Compound & System & Theory & Remark & Binding energy of F relative to a free F atom (positive if bound), charge state +1 before and after binding [eV] & Binding energy of F relative to a free F atom (positive if bound), charge state 0 before and after binding [eV] & Energy required to remove the F atom to a free atom, with the Fermi level at the CBM of amorphous ZrO$_2$ [eV] \\
\hline
V_O + F near the interface of a-ZrO$_2$ on a-SiO$_2$ & within non-crystalline ZrO$_2$, 0.3 Å from interface no. 1 & r2SCAN & one site in one model; not checked against measurements & 7.10 & 5.02 & 5.02 \\